Simulation summary

adsorbed Al(CH3CH(CH2)CH3)Cl2 on the Al-terminated (110) facet of Al3Ti / rev-vdW-DF2 / minimum adsorbate–surface Al–Ti distance: 2.81 Å / shortest aluminum-aluminum bond from adsorbate to surface: 2.97 Å / minimum adsorbate–surface Cl–Al distance: 2.33 Å / Al-C bond length of the adsorbed species: 1.99 Å / intramolecular C–C bond length of the adsorbed species: 1.53 Å / maximum Al-Cl bond length within the adsorbate: 2.44 Å